Sc₄CS₃ (Cmmm, no. 65) by PBEsol -> formation energy -1.8 eV/atom
full-Heusler MnCo₂Al, +1.6% biaxial strain in the (001) plane, other dimensions held by HSE06 -> calculated band gap 0.0 eV
NiAuAgIn (I-4m2) by r²SCAN+rVV10 -> volume 16 Å³/atom
CuAlSnSe₄ (copper aluminum tin selenide) (I-4, no. 82) by PBEsol -> formation energy -0.5 eV/atom
kesterite Ag₂ZnSnTe₄, +1.5% biaxial strain in the (001) plane by r2SCAN -> lattice constant a 6.526 Å, lattice constant c 12.21 Å, density 5.816 g/cm³, mean distance to the nearest neighbour 2.713 Å, shortest distance from Te to its first shell of neighbours 2.658 Å, longest distance from Te to its first shell of neighbours 2.815 Å
AlSiCN (P3m1, no. 156), -3% biaxial strain in the (11-20) plane by LDA -> volume 10 Å³/atom
SrTiF₆ (strontium titanium fluoride) (Fm-3m, no. 225) by r2SCAN -> calculated band gap 5.5 eV
intermetallic Rh₂Ni₃ (I4/mmm, no. 139) by r²SCAN+rVV10 (remark: doubtful: it includes the strain energy of another functional's geometry) -> formation energy 0.0 eV/atom
MgTlSb (magnesium thallium antimonide) (P4/nmm, no. 129) by r2SCAN -> electron effective mass 0.22 m_e
AgAlSiS4 (I-4), -0.5% biaxial strain in the (001) plane by PBEsol -> volume 21 Å³/atom
ordered In₀.₇₅Al₀.₂₅N (Cm, no. 8) by r2SCAN -> calculated band gap 0.5 eV
MgSe (magnesium selenide) (P4₂/mnm, no. 136) by optB88-vdW -> calculated band gap 2.6 eV [measured: MgSe (zinc blende, F-43m): band gap = 4.05 eV (300 K)]